Computed values

wurtzite ZnO with Li on 8.33% of the cation sites and Al on 8.33% of the cation sites, stress-free, one quasi-random Zn40Li4Al4O48 cell, single domain by hybrid DFT (HSE06) (remark: the same calculation in r2SCAN+rVV10 missed its lab check) → piezoelectric constant d33 10.1 pm/V, piezoelectric constant d31 -4.8 pm/V, piezoelectric constant d15 -9.3 pm/V, piezoelectric constant d33,f of a clamped film (along c) 5.52 pm/V